Computed values

At the r2SCAN level, Ni$_{15}$ZnSn$_{4}$ [P4/mmm, tetragonal] shows a net spin moment (with spin-orbit coupling) of 2.41 μB per formula unit.
According to r2SCAN, Sc4IrBi2 [I4/mcm, No. 140] has a net spin moment (with spin-orbit coupling) of 0.79 μB per formula unit.